First-principles data

formula & symmetry & theory & result \\
\hline
tetragonal TiTa$_2$Sn & P4/mmm & DFT (r2SCAN) & reflectance dip wavelength 510 nm; reflectance at the dip minimum 51 % \\
monoclinic EuMnI$_4$ & P2/m & r2SCAN+U+rVV10 shifted to the HSE06 gap & n(589 nm) nearly ⊥ bc 2.00; n at 589 nm along the indicatrix axis 3° from the crystallographic c axis 2.12; refractive index n$_b$ at 589 nm 2.13 \\
Sc8Ni2Zn & C2/m & DFT (r2SCAN) & shear modulus G 26.1 GPa; elastic modulus 69.1 GPa; Poisson's ratio 0.32; D$_{calc}$ 3.93 g/cc; bulk modulus 65.3 GPa; A^U 0.57 \\
orthorhombic Ca$_3$Cr$_2$O$_7$ & Cmc2$_1$ & r2SCAN+U & E$_{hull}$ 35 meV/atom; D$_{calc}$ 4.13 g/cc \\
hexagonal Nb$_4$ZnC$_2$Sb & P$\bar{6}$m2 & DFT (r2SCAN) & average Bader volume of Nb 13.8 Å³; average Bader volume of Zn 19.7 Å³; average Bader volume of C 11.7 Å³; average Bader volume of Sb 23.4 Å³ \\
K2LaCeS4 & P2/m & r2SCAN+rVV10 & average Bader volume of K 21.3 Å³; average Bader volume of La 21.4 Å³; average Bader volume of Ce 20.7 Å³; average Bader volume of S 35.4 Å³ \\
Tl2Pt(CN)4 & P21/c & DFT (r2SCAN) & closest C–N contact distance 1.16 Å; closest Pt–C contact distance 1.98 Å; closest Tl–N contact distance 2.80 Å \\
trigonal CsRb$_2$K(TeO$_3$)$_2$ & P321 & DFT (r2SCAN) & C11 43.3 GPa; C12 20.8 GPa; C13 13.9 GPa; C33 31.2 GPa; C44 8.9 GPa; C14 2.6 GPa \\
CaLa2Bi3 & Immm & r2SCAN+rVV10 & La 5d orbital occupancy per atom 2.0; La 4f orbital occupancy per atom 0.1; barycentre of the filled part of the La 4f band referenced to the Fermi energy -0.63 eV; Bi 6s orbital occupancy per atom 1.7; barycentre of the filled part of the Bi 6s band referenced to the Fermi energy -9.75 eV; Bi 6p orbital occupancy per atom 4.0 \\
Cs5IO6 & C2/m & DFT (r2SCAN) & electron effective mass for density of states calculations 0.47 mₑ; N$_c$ at room temperature 8e+18 cm^-3; energy distance from the lowest conduction band to the next 1.85 eV; hole mass 6.1 mₑ; density-of-states mass m$_d$* for holes 11 mₑ; VB effective density of states at room temperature 8.5e+20 cm^-3 \\
tetragonal Tl$_5$S$_2$I & I4/mcm & r2SCAN+rVV10 & E$_{hull}$ 18 meV/atom; atomization energy per atom 2.90 eV atom⁻¹; D$_{calc}$ 8.25 g/cc; formation energy per atom including spin-orbit coupling -0.400 eV atom⁻¹ \\
orthorhombic Ca$_3$Au$_3$In & Pnma & DFT (r2SCAN) & calculated band gap 0.00 eV \\